DFT results

According to HSE06, interstitial C in zinc-blende GaP (F-43m) (remark: a lower state may be missing; this method missed its lab check) has a q_max (stable charge states) of 1 e. At the r2SCAN with HSE06 band edges level, the point defect Er(Hf) in monoclinic hafnium dioxide (remark: this method missed its lab check) shows a q_max (stable charge states) of 1 e and a minimum stable charge q_min of -1 e. According to HSE06, Au on Mo's site in 2H-MoS2 (P63/mmc) has a q_max (stable charge states) of 0.00 e. According to r2SCAN with HSE06 band edges, the point defect Pd(La) in hexagonal lanthanum(III) oxide (No. 164) (remark: a further charge may be stable) has a q_max (stable charge states) of 3 e and a minimum stable charge q_min of -3 e.